{"formula": "c-BN", "case": "B self-interstitial, spin magnetic moments of 0 and 1 μB in charge states +1 and 0, respectively, metastable in charge state +1", "xc": "DFT (r2SCAN)", "remark": "one vibration describes it poorly; such values missed their lab check", "Huang–Rhys factor S for relaxation in charge state +1 from the geometry of charge state 0": 7.3, "ħΩ (charge +1, +1/0 configuration coordinate) [meV]": 95, "Huang–Rhys factor S for relaxation in charge state 0 from the geometry of charge state +1": 23, "ħΩ (charge 0, +1/0 configuration coordinate) [meV]": 103}
{"formula": "clean Ir(111)", "case": "C atom (bonded to H and 2 C, and to Ir of the surface; C-C 1.44 to 1.48 Å, C-surface Ir 2.23 Å) of intact adsorbed RuCp2, surface coverage 0.98 nm⁻²", "xc": "PBEsol ΔSCF on r2SCAN+rVV10 geometries", "remark": "its lab check passed, but had no case like this; partly dissociated, with a bond stretched by over 18%; at best metastable, as a reacted form is lower", "binding energy of the C 1s photoemission line (zero at the Fermi level, calibrated using one measured line) [eV]": 284.32}
{"formula": "amorphous SiO2 surface with 4.1 OH groups per nm²", "case": "band of the torsion of OH bonded to Si (mixed with the motion of the slab's own bonds; skeletal bend at Si bonded to four O; one mode per cell) at the reacting site before the step O-H* + (O)2Hf(NEtMe)2* → (O)3Hf(NEtMe)* + HNEtMe (earlier: Hf(NEtMe)4 binds at O-H and loses NEtMe as HNEtMe, then the grafted group loses NEtMe as HNEtMe to another O-H), cell area 1.5 nm²", "xc": "DFT-PBEsol", "remark": "not checked against measurements; one small patch, and a learned potential made the glass; less sure, as it couples to atoms that were held; rough, from few k-points", "IR intensity per cell summed over both in-plane directions [km/mol]": 180}
{"formula": "TaSi2", "sg": "P6222", "case": "dissolved In, rich limits set by the pure elements or spontaneous vacancies, ignoring other compounds", "xc": "optB86b-vdW on r2SCAN geometries", "remark": "not checked against measurements", "activation energy for interstitial diffusion at equilibrium under Ta-rich conditions, referenced to the most stable site [eV]": 6.38, "activation energy for interstitial diffusion at equilibrium under Si-rich conditions, referenced to the most stable site [eV]": 5.70}
{"formula": "clean wurtzite ZnO(10-10) surface", "case": "ligand transfer O* + CH3COCl → O-CO(CH3)* + Cl*, which hands Cl to a top Zn atom (originally bonded to 3 O), 1.34 nm² surface cell", "xc": "RPBE//r2SCAN+rVV10", "remark": "not checked against measurements", "adsorption energy before reaction (negative if bound) [eV]": 0.05, "reaction energy from the separated reactants to the product [eV]": -1.77, "reaction energy from the separated reactants to the product, at the best site found [eV]": -1.89}
{"formula": "glassy In2O3", "case": "In atom (bonded to 6 O; 2.40 Å from the defect) at interstitial H (charge +1; as a hydroxyl; nearest metals In at 2.4 Å, In at 2.4 Å, In at 2.5 Å, In at 2.7 Å and In at 3.5 Å)", "xc": "DFT (r2SCAN)", "remark": "such values missed their lab check, which had only other elements; a learned potential made the glass; the structure isn't a minimum in HSE06", "¹¹⁵In nuclear quadrupole coupling constant (C_Q) [MHz]": 232, "asymmetry parameter η of the electric field gradient tensor": 0.55}
{"formula": "amorphous In-Ga-Zn oxide (In:Ga:Zn = 2:1:1)", "case": "H on metal at interstitial H (charge -1)", "xc": "DFT (r2SCAN)", "remark": "such values missed their lab check, which had only other elements; a learned potential made the glass; some sites aren't minima in HSE06; some sites include a lasting rearrangement of the glass; most sites probably have a lower form", "²H quadrupole coupling e²qQ/h (C_Q), average magnitude over 32 sites [MHz]": 0.059, "magnitude of the ²H NQCC C_Q, lowest of 32 sites [MHz]": 0.030, "largest ²H NMR quadrupolar coupling magnitude C_Q in a set of 32 sites [MHz]": 0.083, "standard deviation (1σ) of the magnitude of the ²H quadrupolar coupling constant C_Q over 32 sites [MHz]": 0.015, "magnitude of the ²H quadrupole coupling constant C_Q (e²qQ/h), mean of 4 sites bonded to 1 In [MHz]": 0.056, "magnitude of the ²H quadrupole coupling constant C_Q (e²qQ/h), mean of 7 sites bonded to 2 In [MHz]": 0.061}
{"formula": "m-HfO2", "case": "Nb substituting for Hf adjacent to Y substituting for Hf, ground-state structure at each charge state q", "xc": "HSEsol", "remark": "the supercell may bias an open shell's anisotropy; not checked against measurements", "lowest principal elastic dipole moment at charge +1 and EF = Ev (positive sign: defect expands the lattice) [eV]": 1.1, "intermediate principal component of the defect elastic dipole in charge state +1, Fermi energy at the valence-band maximum, positive for a defect that expands the host [eV]": 3.3, "maximum principal elastic dipole, charge +1, EF − E_VBM = 0 (positive for expansion) [eV]": 4.9}
{"formula": "MgO (magnesium oxide)", "case": "B substituting for Mg adjacent to Na substituting for Mg, charge +1, spin 1/2, about C1 symmetry, nucleus: Mg with 6 O at 2.02 to 2.12 Å, 2.11 Å from the atom with the most spin", "xc": "r2SCAN on HSE06 geometries", "remark": "the sign means little, as η is near 1", "²⁵Mg NQCC [MHz]": 1.84}
{"formula": "sandwich of non-crystalline Al2O3 between tungsten (110) slabs enriched in oxygen by 6.2 atoms per nm²", "case": "Al atom (bonded to 6 O at 1.76 to 2.17 Å; bonded to the added O; 3.6 Å into the amorphous Al2O3 from the electrode's outer plane) at interstitial O (1.4 Å outside the electrode's outer plane) in a stack", "xc": "LAK ΔSCF on r2SCAN geometries", "remark": "atoms' shifts narrowly missed their lab check; one small model of the interface; the stack has a lower, rebuilt form; the frozen core made Al's shifts 12% off in test molecules", "defect-induced shift in the Al 2p binding energy of the same atom [eV]": -0.15}
{"formula": "first intermediate in the aqueous cleavage of the Ge-Ge bond of Ge(GeH3)(OH)2-GeH3 (a cluster model of germanium) by HF2⁻", "case": "1 further explicit water, etchant at 1 mol/L, associative path; at this point: adduct", "xc": "ωB97M-V/SMD//B3LYP-D4", "Wiberg bond index of the Ge–Ge bond to the leaving group": 0.93, "net atomic charge of the germanium centre from intrinsic atomic orbitals [e]": 0.96, "IAO charge on the leaving Ge [e]": 0.25, "new-bond Ge–F Wiberg index": 0.31}
{"formula": "amorphous Si3N4 with 4.3 NH2 and 4.3 NH per nm²", "case": "C atom (bonded to 3 H and N; C-N 1.46 Å) of intact adsorbed Zr(NMe2)4, coverage 0.86 per nm²", "xc": "r2SCAN ΔSCF on r2SCAN+rVV10 geometries", "remark": "not checked against measurements; one small patch, and a learned potential made the glass; the surface is metastable, as it has a lower form; partly dissociated, with a bond stretched by over 18%; a bond of the surface opens", "C 1s BE shift relative to the average over 8 C atoms with 3 H and one N neighbor in free Zr(NMe2)4 molecules [eV]": -1.79, "initial-state part of the C 1s shift (relative to C bonded to 3 H and N in gaseous Zr(NMe2)4, a mean over 8 such atoms) [eV]": -0.64, "screening contribution to the C 1s CLS vs. C bonded to 3 H and N in gas-phase tetrakis(dimethylamido)zirconium, mean of 8 such atoms [eV]": -1.15}
{"formula": "dangling bond on oxygen bridging two hafnium atoms, with hydrogen introduced, near the interface of an amorphous HfO2 film on a single layer of WS2", "case": "1.2 Å from interface 2 on the amorphous HfO2 side", "xc": "HSE06+D3(BJ)", "remark": "one site in one model; shallow levels aren't counted; a lower structure may be missing", "energetically favoured defect charge q throughout the energy gap of single-layer WS2 [e]": 0.00}
{"formula": "perovskite BaTiO3 with 1 Na for Ba and 1 F for O in 8 formula units", "case": "lowest arrangement found, stress-free, space group P1, pseudocubic axes a ≤ b ≤ c, single domain at 0 K and fixed strain", "xc": "DFT-PBEsol", "remark": "the same calculation in r2SCAN+rVV10 missed its lab check; functionals give different space groups; seems to include a switch that may be irreversible; the cell is polar, so this may be a frozen ferroelectric's response", "effective k value along a over ±1 MV/cm": 214, "P_ind at 1 MV/cm along the less polarizable of +a and −a [μC/cm²]": 18.42, "stored energy density at 1 MV/cm along a (stiffer field polarity) [J/cm³]": 4.97, "field-induced polarization along a at 1 MV/cm (softer sense) [μC/cm²]": 19.35, "energy-storage density W at E = 1 MV/cm (E ∥ a, softer sense) [J/cm³]": 4.58}
{"formula": "reaction [Zr(H3SiO4)(OH)(H2O)6]²⁺ + H4SiO4 ⇌ [Zr(H3SiO4)2(H2O)6]²⁺ + H2O in aqueous solution", "case": "ligand, in any protonation state: silicate", "xc": "ωB97M-V/SMD//B3LYP-D4 with 12 explicit outer waters", "remark": "not checked against measurements, and ωB97M-V/SMD's mean absolute error on binding constants is 2.5 log units", "logarithmic equilibrium constant log K at 25 °C": 2.8, "ΔrG° at 25 °C [kJ/mol]": -15.8}
{"formula": "amorphous InGaZnO4 capped with amorphous SiO2", "case": "added C atom (bonded to 2 O at 1.25 to 1.27 Å and 1 In at 2.23 Å; 4.1 Å into the amorphous InGaZnO4 from the interface) at C on O's site with added H (charge +5; 5.2 Å into the amorphous InGaZnO4 from the interface) in a stack", "xc": "r2SCAN ΔSCF on HSE06 geometries", "remark": "atoms' shifts narrowly missed their lab check; one small model of the interface; includes a wider rearrangement of the stack; an unsure alignment; atoms move off their sites", "C 1s core level to amorphous InGaZnO4 VBM energy separation (calibrated to one measured peak) [eV]": 286.26}